Computed values

[HSE06] KTlCl2 (space group R3m): lattice parameter a = 4.440 Å, lattice parameter c = 23.32 Å, density = 3.933 g/cc, mean distance to the closest neighbouring atom = 3.187 Å, minimum distance between any two atoms = 3.160 Å